Computed values

Within DFT-PBE, Zn₂AuNiGe₂ (R3m) is found to have a volume of 17 Å3/atom.

InKClBr (P4mm) was studied in DFT-PBEsol, where its volume equals 28 Å3/atom.